WVO4 (P21/c, no. 14), biaxial ε_∥ = -1.6%, (010) plane by PET-OMat-S (machine-learned potential) → strain energy E_s 4.925 meV atom⁻¹, mean biaxial stress (tension positive) -4.255 GPa
4H-SiC (P63mc), +1% uniaxial strain along [11-20] by Tersoff (force field) → strain energy E_s 1.446 meV atom⁻¹, σ_uniaxial (tensile > 0) 4.472 GPa
Ga2TeSe (P-6m2, no. 187), ε_[1-100] = -1.6%, uniaxial by PBE+D3(BJ) → strain energy E_s 1.786 meV atom⁻¹, σ_uniaxial (tensile > 0) -1.211 GPa
HfGeSi2O8 (Imm2), +2% biaxial strain in the (001) plane, other dimensions held by PET-MAD-S 1.6+D3(BJ) (machine-learned potential) → strain energy E_s 11.29 meV atom⁻¹, mean biaxial stress (tension positive) 9.121 GPa
TaNbO5 (Cm, no. 8), biaxial ε_∥ = -1.5%, (001) plane by r2SCAN (remark: doubtful) → strain energy E_s 4.227 meV atom⁻¹
Mg3ZnS3Se (Pmm2, no. 25), biaxial ε_∥ = -3%, (001) plane by WC → strain energy E_s 7.279 meV atom⁻¹, mean biaxial stress (tension positive) -1.770 GPa
indium arsenide, biaxial ε_∥ = -1.6%, (001) plane by PET-OMAD-S+D3(BJ) (machine-learned potential) → strain energy E_s 3.183 meV atom⁻¹, mean biaxial stress (tension positive) -1.161 GPa
scandium tantalate (P21/c, no. 14), -3.6% biaxial strain in (001), no Poisson relaxation by PET-OMat-S (machine-learned potential) → strain energy E_s 41.88 meV atom⁻¹, mean biaxial stress (tension positive) -16.53 GPa
BaSrHfTiO6 (F-43m, no. 216), -2.4% biaxial strain in (001), no Poisson relaxation by PBEsol (remark: doubtful) → strain energy E_s 23.32 meV atom⁻¹
Li2HfMoO6 (R3), +0.8% biaxial strain in the (0001) plane by revPBE → strain energy E_s 1.277 meV atom⁻¹, mean biaxial stress (tension positive) 2.062 GPa
chalcopyrite CuGaSe2 (I-42d), +1.6% biaxial strain in the (001) plane by PBEsol → strain energy E_s 2.717 meV atom⁻¹, mean biaxial stress (tension positive) 1.287 GPa
Cd4HgS2Te3 (Cm, no. 8), biaxial ε_∥ = -1%, (100) plane by MACE-MPA-0 (machine-learned potential) → strain energy E_s 1.176 meV atom⁻¹, mean biaxial stress (tension positive) -0.585 GPa
Sn2GeSi5 (Pm), +4.5% biaxial strain in the (100) plane by GFN1-xTB (tight binding) → strain energy E_s 38.78 meV atom⁻¹, mean biaxial stress (tension positive) 5.217 GPa
rutile germanium dioxide (P42/mnm, no. 136), shear strain of +2.25% between the [110] and [001] directions by PBEsol → strain energy E_s 2.128 meV atom⁻¹, tangential stress 3.191 GPa
Na2NiO2 (Immm), +2% uniaxial strain along [100] by LDA → strain energy E_s 3.473 meV atom⁻¹, σ_uniaxial (tensile > 0) 4.759 GPa
AuHgPb8 (C222, no. 21), biaxial ε_∥ = +1.5%, (010) plane by vdW-DF-cx (remark: doubtful: it includes the strain energy of another functional's geometry) → strain energy E_s 9.764 meV atom⁻¹
VBrCl (Cm, no. 8), ε_[100] = +0.5%, uniaxial by MACE-MPA-0+D3(BJ) (machine-learned potential) (remark: doubtful) → strain energy E_s 0.116 meV atom⁻¹, σ_uniaxial (tensile > 0) 0.319 GPa
rutile-type silica, +4.5% axial strain along [110] at fixed cross-section by CHGNet 0.3.0 (machine-learned potential) → strain energy E_s 23.65 meV atom⁻¹, σ_uniaxial (tensile > 0) 20.57 GPa
PbSi5Ge4C2 (Cm, no. 8), +1.5% biaxial strain in (001), no Poisson relaxation by PET-OMat-S (machine-learned potential) → strain energy E_s 5.001 meV atom⁻¹, mean biaxial stress (tension positive) 2.731 GPa
BYNO (Fm-3m, no. 225), shear strain of +5.4% between the [110] and [001] directions by PET-OMAD-S (machine-learned potential) → strain energy E_s 4.977 meV atom⁻¹, tangential stress 3.365 GPa
w-boron nitride, biaxial ε_∥ = -2%, (10-10) plane by PBEsol → strain energy E_s 16.39 meV atom⁻¹, mean biaxial stress (tension positive) -22.63 GPa
SrMg3 (P63/mmc, no. 194), biaxial ε_∥ = +0.75%, (0001) plane by MACE-MPA-0 (machine-learned potential) → strain energy E_s 0.345 meV atom⁻¹, mean biaxial stress (tension positive) 0.243 GPa
HfNF (F-43m, no. 216), ε_[111] = -2.4%, uniaxial by PBE → strain energy E_s 2.496 meV atom⁻¹, σ_uniaxial (tensile > 0) -3.172 GPa
ZrHfGe2Si2 (C2, no. 5), ε_[001] = -1.5%, uniaxial by PET-MAD-S 1.6 (machine-learned potential) → strain energy E_s 2.672 meV atom⁻¹, σ_uniaxial (tensile > 0) -3.403 GPa
GeTiO4 (F-43m), -1.5% biaxial strain in the (001) plane by PET-OMat-S (machine-learned potential) → strain energy E_s 2.283 meV atom⁻¹, mean biaxial stress (tension positive) -1.041 GPa
carbon (R-3m, no. 166), biaxial ε_∥ = +1%, (0001) plane by LDA → strain energy E_s 6.708 meV atom⁻¹, mean biaxial stress (tension positive) 12.03 GPa
Mo2Ru5Co (Amm2, no. 38), +2% biaxial strain in (010), no Poisson relaxation by MACE-MPA-0 (machine-learned potential) → strain energy E_s 22.34 meV atom⁻¹, mean biaxial stress (tension positive) 12.10 GPa
indium nitride, -2.25% biaxial strain in (10-10), no Poisson relaxation by PBE → strain energy E_s 15.98 meV atom⁻¹, mean biaxial stress (tension positive) -7.020 GPa
MnFeAlSb (P21, no. 4), ε_[001] = -1.5%, uniaxial by SevenNet-0 (machine-learned potential) → strain energy E_s 1.138 meV atom⁻¹, σ_uniaxial (tensile > 0) -1.637 GPa
BaCa2PAs (P4mm, no. 99), biaxial ε_∥ = -0.8%, (100) plane by SevenNet-l3i5 (machine-learned potential) → strain energy E_s 0.763 meV atom⁻¹, mean biaxial stress (tension positive) -0.409 GPa
cubic perovskite SrNbO3, biaxial ε_∥ = +1.5%, (110) plane by PET-OMat-S (machine-learned potential) → strain energy E_s 4.762 meV atom⁻¹, mean biaxial stress (tension positive) 3.699 GPa
HfZr3O8 (P-4m2, no. 115), biaxial ε_∥ = +1.5%, (001) plane by PBE → strain energy E_s 7.976 meV atom⁻¹, mean biaxial stress (tension positive) 7.658 GPa